Within GGA-PBEsol, CsSc12Hf8B4S18 (Pmm2) is found to have a ΔHf of -1.69 eV/atom.

Within r²SCAN, the (11-20) surface plane of Ti3Cr2Tc2 (R-3m) is found to have a WF of 4.46 eV.

Experiment gives Be2SiO4 (R-3) a bulk modulus of 208.6 GPa (phenakite, 298 K). Be2SiO4 (R-3) was studied in r²SCAN, where its bulk modulus equals 191 GPa.

Within r²SCAN, Ti5AlSb3 (P63/mcm) is found to have a ΔHf of -0.56 eV/atom.

Within r²SCAN, Mg2ZnBeSe4 (I-4) is found to have a modulus of rigidity of 26 GPa and an E-modulus of 68 GPa.

The (110) surface plane of Sm3Au3Sb4 (I-43d) was studied in r²SCAN (remark: on (110), nearest to Sb and Sm), where its r2SCAN E_act for NH3_ads dissociation equals 1.55 eV, its dissociative adsorption barrier of gas-phase NH3 (r2SCAN) equals 0.31 eV, its DFT-r2SCAN energy of side-by-side NH3 dissociation products equals -0.55 eV and its energy of the NH3 dissociation transition state with the r2SCAN functional equals 0.31 eV.

Measurements on Ga2O3 (C2/m) find a formation enthalpy of -1080 kJ/mol (298 K). κ-Ga2O3 (Pna21) was studied in r²SCAN, where its ΔHf equals -2.07 eV/atom.

Within r²SCAN, Ba2Pt2ZnIn (P-4m2) is found to have a total magnetic moment per atom of 0.00 μ_B/atom.

AgCu2SbSe4 (I-42m) was studied in r2SCAN+rVV10, with faces that a learned potential relaxed and DFT didn't, where its 5 nm particle formation energy from slabs optimized with a machine learning potential rather than DFT equals -0.100 eV/atom.

Within r2SCAN+rVV10, the (010) surface plane of Sc2TeSe2 (Immm) is found to have an E_surf of 0.48 J m-2.

Within band alignment (HSE06, as a correction to r2SCAN), the (010) surface plane of NdY2Ta3O12 (C2/c) (against: SiC) (remark: 4f levels left out) is found to have an electron barrier height Φe from cubic SiC calculated with HSE06 of 1.58 eV, a HSE06 hole injection barrier from cubic SiC of 1.88 eV and a minimum band offset relative to cubic SiC at the most stable surface (HSE06) of 1.58 eV.

Li4BeO3 (Cccm) was studied in r²SCAN, where its calculated bandgap equals 6.12 eV.

Within r²SCAN, the (110) surface plane of NaBaAlWO6 (F-43m) is found to have an E_surf of 1.03 J m-2.

Within r²SCAN, Na3Ga2(PO4)3 (Ia-3d) is found to have a ρ of 4.05 g/cc, a formation energy with respect to competing phases of 13 meV atom⁻¹ and a cohesive energy Ec of 5.02 eV/atom.

Cu3SiTe4 (I-42m) was studied in r2SCAN+rVV10, where its bulk modulus equals 64 GPa.

K3LaF6 (Ia-3) was studied in r2SCAN+rVV10, where its bulk modulus equals 32 GPa.

Within r²SCAN, TlGa9(OH)10F20 (P-1) is found to have a calculated bandgap of 3.60 eV.

Within r²SCAN, the (101) surface plane of Ni2ZnGe3 (C2221) (no spin) is found to have a WF of 4.73 eV.

Within HSE, Sr7Mn6O18(O2) (Amm2) is found to have a calculated direct gap Eg^dir of 2.92 eV.

Within r²SCAN, TlTa6S4 (Pmc21) is found to have a ρ of 10.10 g/cc, a formation energy with respect to competing phases of 39 meV atom⁻¹, a cohesive energy Ec of 6.36 eV/atom and a Fermi-level density of states of 0.35 per eV per atom.

Within r2SCAN+rVV10, Ba2CdZnTe4 (I-42m) is found to have a ΔHf of -1.27 eV/atom.

Ba4AgPd2O6Br2 (I4/mmm) was studied in r2SCAN+rVV10, where its ΔHf equals -1.93 eV/atom.

Within r²SCAN, the (10-1) surface plane of SrO2 (C2/c) is found to have an E_vac − E_VBM of 4.66 eV.

Within r²SCAN, the (110) surface plane of CaThBi2 (P4/mmm) is found to have an E_surf of 0.48 J m-2.

KRhSe2 (R-3m) was studied in G0W0 with spin-orbit coupling, where its calculated bandgap equals 1.43 eV.

ScTi2Ir3 (C2/m) was studied in GGA-PBEsol, where its calculated bandgap equals 0.00 eV.

Ti3WAl2Si6 (Cm) was studied in r²SCAN, where its modulus of rigidity equals 114 GPa and its E-modulus equals 274 GPa.

Ba4Zn6As6O (P-4m2) was studied in r2SCAN+rVV10, where its calculated direct gap Eg^dir equals 0.29 eV.

Ag23CuS8Br8 (Cm) was studied in r2SCANh, where its total magnetic moment per atom equals 0.00 μ_B/atom.

Within HSEsol, Mg24IrN15 (R-3) is found to have a ΔHf of -0.71 eV/atom.

Within r2SCAN+U+rVV10, Ni2(Se2O7)(SeO4) (Amm2) is found to have a mean atomic volume of 12.9 A^3/atom.

Within r²SCAN, Ir10Au22Be15 (P2/m) is found to have a total magnetic moment per atom of 0.00 μ_B/atom.